orthorhombic CdMg2ZnO4 (space group Amm2, orthorhombic), under biaxial strain of -1.2% in the (001) plane / DFT (PBEsol) / longest Zn bond length in the first coordination shell 2.019 Å / lattice strain Δd/d0 of the (001) planes 1.202 %